crystal & case & functional & remark & smallest-magnitude principal component of A(⁸⁹Y) [MHz] & intermediate-magnitude principal component of A(⁸⁹Y) [MHz] & yttrium-89 principal hyperfine coupling of greatest magnitude [MHz] \\
\hline
bixbyite yttrium oxide & Zn replacing Y (ZnY), charge +2, spin 3/2, on the Y site with 6 O at a mean 2.28 Å, about C3 symmetry, nucleus: Y with 6 O at 2.21 to 2.36 Å, 2.31 Å from the atom with the most spin, mean of 3 alike & HSE06 & a lower, rearranged state exists; the ground state is unsure; the isotropic part lacks core polarization & 2.21 & 2.35 & 2.40 \\